DFT results

* ferroelectric sodium nitrite, at 2.5 gigapascals: PBEsol+D3 lowest zone-centre optic mode frequency (negative when imaginary) 155.3 cm⁻¹
* monoclinic Al<sub>2</sub>Ga<sub>2</sub>S<sub>5</sub>Se [C2, #5]: HSE06 hybrid DFT lowest zone-centre optic mode frequency (negative when imaginary) 84.55 cm⁻¹
* orthorhombic InAlPSb [Pmm2, #25], with the lattice vectors of InGaPSb: DFT (PBEsol) lowest zone-centre optic mode frequency (negative when imaginary) 30.12 cm⁻¹
* cubic CdRhNiSn [F-43m, #216]: DFT (PBEsol) lowest zone-centre optic mode frequency (negative when imaginary) 112.9 cm⁻¹